First-principles data

compound & symmetry & case & theory & remark & result \\
\hline
(100)-oriented Cu$_2$CoO$_3$ surface & No. 59 & 3.8 Å thin film & LDA+U & not the ground state & density of states within about 0.2 eV of the Fermi level 0.359 states/eV per atom; spin polarisation near the Fermi level 100 %; largest spin moment on one atom 2.644 μB \\
(100)-oriented Nb$_2$CN surface & No. 44 & 7.5 Å thin film & r²SCAN & - & density of states within about 0.2 eV of the Fermi level 0.681 states/eV per atom \\
AuBiAsCl & No. 160 & ultrathin sheet, 3L & PBE+D3(BJ) & - & density of states within about 0.2 eV of the Fermi level 0.631 states/eV per atom \\
YNi$_2$B$_2$C & No. 139 & - & GGA-PBE & - & density of states within about 0.2 eV of the Fermi level 0.493 states/eV per atom \\
PtTe2 & P-3m1 & - & GGA-PBEsol & - & density of states within about 0.2 eV of the Fermi level 0.420 states/eV per atom \\
B20 MnSi & P213 & (001) surface, 6.7 Å film & GGA-PBEsol & - & density of states within about 0.2 eV of the Fermi level 0.603 states/eV per atom; spin polarisation near the Fermi level -38.20 %; largest spin moment on one atom 2.699 μB \\
MgZr2TiBi2 & Immm & - & GGA-PBE & - & density of states within about 0.2 eV of the Fermi level 0.658 states/eV per atom \\
(100)-oriented MnP-type NiGe surface & - & 10.6 Å thin film & GGA-PBEsol & - & density of states within about 0.2 eV of the Fermi level 0.440 states/eV per atom \\
CuZnAsBr & No. 160 & ultrathin sheet, 4L & GGA-PBEsol & - & density of states within about 0.2 eV of the Fermi level 0.247 states/eV per atom \\
ZrCoH3 & Cmcm & - & GGA-PBE & - & density of states within about 0.2 eV of the Fermi level 0.375 states/eV per atom; spin polarisation near the Fermi level 2.19 %; largest spin moment on one atom 0.631 μB \\
SnPb$_3$C$_2$Ge$_2$ & No. 156 & - & GGA-PBE & - & density of states within about 0.2 eV of the Fermi level 0.249 states/eV per atom \\
(100)-oriented YAg$_2$ surface & No. 139 & 3.6 Å thin film & GGA-PBE & - & density of states within about 0.2 eV of the Fermi level 0.905 states/eV per atom \\
(100)-oriented Cu$_2$TlTe$_2$ surface & No. 139 & 7.8 Å thin film & DFT-LDA & - & density of states within about 0.2 eV of the Fermi level 0.528 states/eV per atom \\
TiSi & Cmmm & (010) surface, 10.3 Å film & GGA-PBEsol & - & density of states within about 0.2 eV of the Fermi level 0.740 states/eV per atom \\
Co & - & (111) film, about 14 Å thick & LDA (VWN) & - & density of states within about 0.2 eV of the Fermi level 1.151 states/eV per atom; spin polarisation near the Fermi level -71.72 %; largest spin moment on one atom 1.746 μB \\
SnSi$_2$ & No. 139 & - & SCAN & - & density of states within about 0.2 eV of the Fermi level 0.434 states/eV per atom; mean Fermi velocity 13.17 10⁵ m/s \\
GeSSe & No. 11 & ultrathin sheet, 2L & vdW-DF-cx & - & density of states within about 0.2 eV of the Fermi level 0.106 states/eV per atom \\
(001)-oriented NiS surface & No. 225 & 18.6 Å thin film & DFT-LDA & - & density of states within about 0.2 eV of the Fermi level 0.764 states/eV per atom \\
(11$\bar{2}$0)-oriented CoFe surface & No. 187 & 6.2 Å thin film & GGA-PBE & not the ground state; doubtful & density of states within about 0.2 eV of the Fermi level 1.098 states/eV per atom; spin polarisation near the Fermi level -72.53 % \\
(001)-oriented MoCrSi$_2$ surface & No. 4 & 4.7 Å thin film & RPBE & doubtful & density of states within about 0.2 eV of the Fermi level 0.832 states/eV per atom \\
Cu$_2$SeTe & No. 25 & ultrathin sheet, 2L & revPBE+D3(BJ) & - & density of states within about 0.2 eV of the Fermi level 0.405 states/eV per atom \\
Pd & Fm-3m & (111) surface, 15.7 Å film & GGA-PBEsol & - & density of states within about 0.2 eV of the Fermi level 2.161 states/eV per atom \\
beta-ZrSi & Cmcm & (001) surface, 9.4 Å film & GGA-PBE & doubtful & density of states within about 0.2 eV of the Fermi level 0.322 states/eV per atom \\
hexagonal TiB$_2$ & - & - & DFT-LDA & - & density of states within about 0.2 eV of the Fermi level 0.125 states/eV per atom \\